Calculated properties

With DFT (PBEsol), we obtain for LaLuO₃ (C2/m) (remark: doubtful: the cell and its end members may not have kept one structure) an energy of mixing from Lu2O3 and La2O3 in the P-3m1 structure of 39.58 meV/atom.